PBE+D3(BJ) predicts that a 2D sheet of ordered W0.5Mo0.5Se2 in Pmma (thickness of 2 layers) has an average electron effective mass of 0.67 m0.

non-SCC DFTB+LJ (tight binding) predicts that a 2D sheet of 3R-molybdenum disulfide in R3m (thickness of 3 layers) has an average electron effective mass of 0.60 m0.

rev-vdW-DF2 gives a sheet of ZrNCl in R-3m (1 layer) an average electron effective mass of 0.58 m0.

mBJ predicts that CsRbO6Cl2 in R3m has an average electron effective mass of 2.01 m0.